TaTi2C [P6_3/mmc], pressurized to 15 GPa by HSE03 → atomic volume 13.2 Å3/atom
W7Ta [Cmmm] by DFT (r2SCAN) → DOS within ~0.2 eV of E_F 0.362 states/eV per atom, G_H 148.7 GPa, modulus of elasticity (Hill average) 383.7 GPa, energy relative to the Immm phase 0.48 meV atom⁻¹, VRH Poisson's ratio 0.290, speed of sound (longitudinal, polycrystalline) 5.157 km/s
SnIn2Si3O11 [P1] by MACE-MPA-0+D3(BJ) (machine-learned potential) → atomic volume 13.9 Å3/atom
Hf4ZrMn5 [P4/mmm], spins alternating (100) planes by v2-sregTM → net spin moment 0.00 μB/atom